First-principles data

When CaNiO3 (calcium nickel oxide) in Pm-3m, #221 is calculated with AM05+U (remark: doubtful), the density of states within about 0.2 eV of the Fermi energy is 0.483 states/eV per atom and the maximum spin magnetic moment on a single atom is 0.951 μ_B. When TiS in P-6m2 (+0.8% biaxial strain in the (11-20) plane) is calculated with DFT (PBEsol), the density of states within about 0.2 eV of the Fermi energy is 0.181 states/eV per atom, the average electron speed at the Fermi level is 2.144 10⁵ m/s, the E_strained − E_unstrained is 1.834 meV per atom and the direction-averaged in-plane stress σ_ip (positive for tension) is 2.612 GPa.